Calculated properties

crystal & space group & case & method & remark & result \\
\hline
Ga vacancy near the interface of Al2O3 on GaN(0001) & - & GaN (0001) Ga-face against Al$_{2}$O$_{3}$, interface 1, 0.8 Å into GaN, site bonded to 3 N + 1 O & HISS & one site in one model; a metastable level in HSE06; the defect moves or rebonds away from this site; includes a wider rearrangement of the stack; not converged with the cell's size; a broken-symmetry spin state; the same calculation in HSE06 missed its lab check & +1/0 trap level above the GaN valence band edge 2.08 eV \\
gaseous Si(OH) & - & name: hydroxosilicon & r2SCAN-D4//ωB97X-D3(BJ) & not checked against measurements & vertical ionization energy 7.19 eV; first adiabatic ionization energy 6.81 eV; EA_v 0.49 eV; electron affinity E(optimized neutral) − E(optimized anion) 0.58 eV; negative-ion vertical detachment energy 0.69 eV \\
polar orthorhombic (Pca21) HfO2 with Sc on 12.5% of the cation sites and compensating vacancies on 3.12% of the O sites & - & stress-free, one quasi-random Hf28Sc4O62 cell, uniform polarization reversal with the polar and spacer layers swapping roles & r2SCAN+rVV10 & - & mean anion travel with respect to the cation sublattice 0.492 angstrom; Z* of an anion averaged over its travel -1.94 e \\
amorphous In-Ga-Zn oxide (In:Ga:Zn = 1:1:2) & - & O atom (bonded to 1 Ga and 3 Zn; 3.21 Å from the defect) at interstitial H (charge -1; as H on metal; nearest metals Zn at 1.5 Å, In at 2.0 Å, In at 3.3 Å, Zn at 3.6 Å and In at 3.7 Å) & HSE06 on r2SCAN geometries & such values missed their lab check; a learned potential made the glass; usually not the lowest form at this charge; includes a lasting rearrangement of the glass; the sign means little, as η is near 1 & NQCC C_Q for ¹⁷O -2.04 MHz \\
Br/Al$_{3}$Ti(110) adlayer system with atomic Br on the Al termination & - & A = 1.4 nm² & r2SCAN+rVV10//rev-vdW-DF2 & not checked against measurements; lies above a mixture of thinner and denser layers in rev-vdW-DF2 & adsorbate formation energy averaged over the layer, 5.7 nm⁻², with the chemical potential set by Br$_{2}$(g) -2.04 eV \\
substrate-free ZrO$_{2}$ film with a thickness of 12 cation layers, cut parallel to the (011) plane of the polar Pca21 crystal & - & polar c axis, 1 O²⁻ moved from the negative face to the positive face per 1×2 surface supercell of 76 Å² & one-shot HSE06 on r2SCAN+rVV10 orbitals and geometries & not checked against measurements; the k-mesh can miss a band edge & ionisation potential at the positive polar surface 6.54 eV; IP on the negative side of the polarization 6.63 eV; E$_{vac}$ − E$_{CBM}$ at the positive polar face 1.97 eV; EA (negative polar face) 2.05 eV; calculated band gap E$_{g}$ (counting any surface states) 4.58 eV \\
amorphous In-Ga-Zn oxide (In:Ga:Zn = 5:1:6) & - & O atom (bonded to 3 In and 1 Ga; to 2 In and 1 Ga without the defect; 2.97 Å from the defect) at an O vacancy holding two H (charge +2; as one H on metal and a hydroxyl; the missing O was bonded to 1 In, 1 Ga and 1 Zn; nearest metals Zn at 1.7 Å, Ga at 2.0 Å, In at 2.8 Å, Zn at 3.3 Å and Zn at 3.3 Å) & LAK on r2SCAN geometries & such values missed their lab check; a learned potential made the glass & NQCC C_Q for ¹⁷O -4.01 MHz \\
the aqueous cleavage of the Si-Cl bond of SiH3-Cl by water & - & 3 further explicit waters, in pure water, associative path & LC-ωPBE-D3(BJ)/SMD//B3LYP-D4 & this method missed its lab check & Gibbs free energy of the reactant complex relative to the separated reactants at 25 °C 19.1 kJ mol⁻¹; ΔG of the adduct intermediate with respect to the separate reactants at 25 °C 16.1 kJ mol⁻¹; G(TS2) − G(separated reactants) for Si–Cl bond breaking with H transfer at 25 °C 22.1 kJ mol⁻¹; Gibbs free energy change from the separated reactants to the product complex at 25 °C -2.0 kJ mol⁻¹ \\
Co & P63/mmc & under a constant hydrostatic tension of 2 GPa, in tension along [2-1-10], other stresses relaxed, stress and strain counted from the hydrostatic state & PBEsol & - & lateral strain normal to both the tensile axis and [0001] at 10% elongation -4.6 % \\
Σ77 (8-23)[11-2] symmetric tilt grain boundary in fcc Rh & - & - & PBEsol & not checked against measurements; a lower structure may exist; may depend on the cell's size & separation work 4.40 J/m² \\
layered hexagonal (held flat) Al0.75Sc0.25N with Mg on 4.17% of the cation sites and O on 4.17% of the anion sites & - & stress-free, one quasi-random Al34Sc12Mg2N46O2 cell & LDA & not checked against measurements & lattice constant a 3.379 angstrom; c-axis lattice parameter 4.217 angstrom \\
bromellite (beryllium oxide) & - & H in an interstitial position (H$_\text{i}$), in the energetically most favorable arrangement on its migration route & PBEsol & not checked against measurements & defect relaxation volume in charge state -1 at E$_{F}$ = E$_{VBM}$ 6.5 Å3; relaxation volume of the defect with charge -1, electron chemical potential at the CBM -1.2 Å3 \\
monoclinic hafnia & - & Al-on-Hf substitution (Al$_\text{Hf}$), charge +1, spin 1, about C1 symmetry, nucleus: O with 1 Al at 2.10 Å and 2 Hf at 2.25 to 2.36 Å, with the most spin & r2SCAN on HSE06 geometries & a lower, rearranged state exists & ¹⁷O quadrupolar coupling constant C$_{Q}$ -12.0 MHz; Voronoi spin population of the atom 0.814 electrons \\
gas-phase dissociative electron attachment e⁻ + BMe2(OCH2CF3) → BMe(OCH2CF3)⁻ + CH3 & - & - & ωB97M-V//ωB97X-D3(BJ) & not checked against measurements & thermochemical threshold E$_{th}$(0 K) 3.89 eV \\
amorphous In-Zn-O with In:Zn = 1:3 & - & In atom (bonded to 6 O at 2.14 to 2.31 Å), undefected host, quenched structure no. 4 & HSE06 on r2SCAN geometries & such values missed their lab check, which had only other elements; a learned potential made the glass & ¹¹⁵In quadrupolar coupling constant C_Q -154 MHz \\
SiO$_{2}$ in non-crystalline form & - & reaction Si-O + CH3OH → Si-OCH3 + H-O of one molecule with one Si-O bond, search over bonds of this kind, lowest result & PBE0-D3(BJ) on r2SCAN+rVV10 geometries & barely checked against measurements; a learned potential made the glass; probably about 0.2 eV too low, to judge by coupled cluster on molecules & E(TS) − E(free molecule) − E(empty glass) 0.24 eV \\
amorphous InGaZnO4 of low density (5.24 g/cm³) & - & Ga atom (with a share of the trapped electrons; neighbours O at 1.88, 1.90 and 1.96 Å; nearest metal Zn at 2.51 Å; 1.62 Å from the defect) at an O vacancy (charge 0; the missing O was bonded to 2 In, 1 Ga and 1 Zn; nearest metals Ga at 1.6 Å, Zn at 1.7 Å, In at 2.5 Å, In at 3.2 Å and Ga at 3.8 Å) & r2SCAN ΔSCF & not checked against measurements; a learned potential made the glass & XPS chemical shift ΔE$_{b}$ of the Ga 2p level relative to its mean in the defect-free film -0.68 eV \\
SiCl(CH$_{3}$)$_{3}$ + H → SiCl(CH$_{2}$)(CH$_{3}$)$_{2}$ + H$_{2}$ abstraction transition state in the gas phase & - & S = 1/2 pathway & ωB97X-D3(BJ) & - & interatomic distance R(C-H) of the cleaving bond 1.38 angstrom; Mayer bond order (MBO) of the C–H bond being broken 0.44; forming H-H bond distance 0.94 angstrom; Mayer bond order of the forming H-H bond 0.52 \\
Heusler ScCu2In & Fm-3m & r2SCAN structure & r2SCAN & - & ρλ at constant λ 13.5 ×10⁻¹⁶ Ω m² \\
gas-phase reaction ZrCl(OH)3 → Zr(OH)3 + Cl & - & - & a collision-limit estimate on CCSD(T)//PBE0-D3(BJ) & not checked against measurements & upper bound on log10(k∞/s⁻¹) at 200 °C -37.8; upper bound on log10(k∞/s⁻¹) at 300 °C -28.5; upper bound on log10(k∞/s⁻¹) at 400 °C -21.9 \\
Cu$_{2}$ScSi$_{2}$ & I4/mmm, tetragonal & - & RPBE & not checked against measurements & combined area of the spin-up and spin-down Fermi surfaces 16.2 Å⁻²; v$_{F}$ (Fermi-surface average) 7.13 ×10⁵ m/s; electronic density of states at the Fermi energy, N(E$_{F}$) 0.226 states/(eV atom) \\
bare TiN (100) substrate & - & O atom (bonded to C, and to Ti of the surface; one of 2 alike) of intact adsorbed CO2, surface coverage 0.86 nm⁻² & r2SCAN+rVV10 & - & oxygen–carbon bond length 1.27 angstrom; O–Ti bond length to the surface 2.21 angstrom; Δz above the uppermost heavy atom of the adsorbate-free surface 1.9 angstrom \\
scission of surface-bound CH$_{2}$CH(C)O into surface-bound CH$_{2}$CHO and a carbon adatom on Mo(321) & - & - & optB88-vdW//rev-vdW-DF2 & not checked against measurements & reaction energy relative to isolated adsorbed species, without coadsorbate interactions -0.13 eV \\
interstitial H in amorphous In-Ga-Zn oxide (In:Ga:Zn = 2:1:2) & - & 161-atom sample no. 5, Fermi level at the conduction band minimum, against ½H2 & HISS & a learned potential made the glass; the activation energy is too high, to judge by measurements & formation energy of the most stable site plus percolation barrier for migration, charge +1 0.54 eV \\
TaC (tantalum carbide) & Fm$\bar{3}$m, cubic & fluorine trapped by the tantalum vacancy, F next to 5 Ta and 7 C, host C displaced off the lattice sites, including the vacancy's formation, F taken from HF with release of H2, removed Ta referred to the pure element & r2SCAN+rVV10 on rescaled r2SCAN geometries & not checked against measurements & heat of solution without zero-point correction 6.02 eV; solution energy including r2SCAN zero-point energy 5.94 eV \\
CH on Ru(10$\bar{1}$1) & - & - & rev-vdW-DF2 & - & minimum bond length from adsorbed-species carbon to surface ruthenium 2.11 angstrom; C–H bond distance in the adsorbate 1.11 angstrom \\
[Cu(C$_{2}$H$_{3}$N$_{3}$)$_{2}$]+ (solvent: water) & - & linear, singlet, ligand bound by 2 ring N, protonated at ring N ×2; ligand, in any protonation state: 1,2,4-triazole & B3LYP-D4/C-PCM with no outer waters & - & distance from the most positive H to its bonded N atom 1.021 angstrom; vibrational ZPE 326.2 kJ mol⁻¹; co-ordination number of the copper centre 2 \\
Ru_W substitutional defect in amorphous WN & - & site-averaged & RPBE on r2SCAN geometries & not checked against measurements; a learned potential made the glass; sites were chosen for an easy hop of the host's atom & ΔE‡ for the hop into a neighboring W vacancy 0.75 eV \\
am-Ga$_{2}$O$_{3}$ & - & O atom (bonded to 3 Ga at 1.80 to 1.92 Å) (the lower in coupling of 2 such), undefected host, quenched structure no. 2 & HSE06 on r2SCAN geometries & such values missed their lab check; a learned potential made the glass & NQCC C_Q for ¹⁷O 4.49 MHz \\
interfacial Al in the Ir(111)/bcc-Ta(110) coincidence-lattice supercell & - & substituting on the most compressed Ir site, one solute atom per 0.77 nm², matched at 6:5 surface cells, rotated by 19.5°, Ta strained by 0.8% and -1.3% & r2SCAN & not checked against measurements; an idealized interface, with no sites tried inside the Ta & energy of the segregated solute minus that of the solute on a substitutional site in bulk Ir -0.04 eV \\
diamond-cubic Ge & Fd-3m & N on Ge's site next to a vacancy of Ge, net spin 1 μB at charge -2 and 0 μB at charge -3 & HSE06 & other motions may carry the capture; depends on the cell's size; such barriers missed their lab check, and real ones can be far lower & Marcus activation energy for hole capture by the defect in charge state -3 0.76 eV \\
hydroxyl-terminated α-Al$_{2}$O$_{3}$(0001), 15.3 bridging OH per nm² & - & reaction O-H* + O-SiH2(NHtBu)* → (O)2SiH2* + tBuNH2 (later ligand exchange; following O-H* + SiH2(NHtBu)2 → O-SiH2(NHtBu)* + tBuNH2; the grafted Si is bonded to one O of the surface), surface supercell of 1.37 nm² & rev-vdW-DF2//r2SCAN+rVV10 & not checked against measurements; the by-product is still bonded & energy change of reaction up to the adsorbed products 0.46 eV \\